O<sub>13</sub>Ti<sub>8</sub> (P-1), carriers: holes
functional: HSE06 with spin-orbit coupling where it matters, averaged at 300 K, over all directions
remark: without spin-orbit coupling
mean hole mass in HSE06: 3.67 mₑ

HfTaC2 (R-3m)
functional: DFT (r2SCAN)
spin polarisation of the current, negative for the minority spin: 0.00 %
lowest plasma frequency of any direction: 6.30 eV
highest plasma frequency of any direction: 6.67 eV
resistivity times mean free path: 10.2 10⁻¹⁶ Ω m²
resistivity times mean free path, along the best axis: 9.5 10⁻¹⁶ Ω m²
resistivity times mean free path, along the worst axis: 10.6 10⁻¹⁶ Ω m²